Compound; Space group; System; Method; Result; measured
potassium silver rhodium iodide (K2AgRhI6); P-3m1, trigonal; -; an independent-particle absorption spectrum (r2SCAN+rVV10, shifted to HSE06's gap); "calculated absorption onset relative to the band gap 0.18 eV; Δn(589 nm) 0.117; n at 589 nm 2.53"; -
yttrium aluminum nitride (YAlN2); Pna2_1, orthorhombic; -; an independent-particle absorption spectrum (r2SCAN, shifted to HSE06's gap); "calculated absorption onset relative to the band gap 0.57 eV; Δn(589 nm) 0.058; n at 589 nm 2.33"; -
silver indium telluride (AgIn5Te8); P-42m, tetragonal; gap: HSE06, wavelength: 589, thickness: 500; an independent-particle absorption spectrum (r2SCAN+rVV10, shifted to HSE06's gap); "calculated absorption onset relative to the band gap 0.09 eV; n at 589 nm 3.50; Δn(589 nm) 0.300"; -
α-MnMoO4; C2/m, monoclinic; gap: own, wavelength: 589, thickness: 100; r2SCAN+U; "calculated absorption onset relative to the band gap 0.14 eV; calculated Kane energy EP of the lowest direct interband transition 0.00 eV; n at 589 nm 2.29; Δn(589 nm) 0.091"; refractive index 2.11 (mean index, strongly birefringent)
barium hafnium titanium oxide (Ba2HfTiO6); P4/mmm, tetragonal; gap: HSE06, wavelength: 193, thickness: 500; an independent-particle absorption spectrum (r2SCAN, shifted to HSE06's gap); "calculated absorption onset relative to the band gap 0.16 eV; n at 193 nm 2.03; Δn(193 nm) 0.353"; -
Ca1 Na2 O12 P4; P4/nbm, tetragonal; gap: HSE06, wavelength: 589, thickness: 500; an independent-particle absorption spectrum (r2SCAN, shifted to HSE06's gap); "calculated absorption onset relative to the band gap 0.49 eV; n at 589 nm 1.58; Δn(589 nm) 0.015"; -
Cs4KLiGa2F12; R-3m; -; an independent-particle absorption spectrum (r2SCAN, shifted to HSE06's gap); "calculated absorption onset relative to the band gap 0.31 eV; Δn(589 nm) 0.001; n at 589 nm 1.49"; -
CoTi2O5; Cmcm; gap: HSE06, wavelength: 589, thickness: 500; an independent-particle absorption spectrum (r2SCAN+U, shifted to HSE06's gap); "calculated absorption onset relative to the band gap 0.40 eV; n at 589 nm 2.30; Δn(589 nm) 0.132"; -